DFT results

| crystal | system | method | remark | EB(O 1s) (adsorbate-free surface E_vac = 0, calibrated to one experimental line) [eV] | EB(O 1s) − EB(substrate O 1s) [eV] |
|---|---|---|---|---|---|
| hydroxyl-covered monoclinic HfO2(001) with a bridging OH density of 7.6 × 10¹⁴ cm⁻² | surface O atom (bonded to 2 Hf, and to Hf of the adsorbate; 0.8 Å below the adsorbate-free surface's top heavy atom; one of 2 alike) beside the adsorbed product of the step O-HfCl3* + H2O → O-HfCl2(OH)* + HCl (earlier: HfCl4 binds at O-H and loses Cl as HCl), coverage 0.95 per nm² | HSE06 ΔSCF on r²SCAN+rVV10 geometries | its lab check passed, but had no case like this; the product may have lower forms | 535.12 | -0.19 |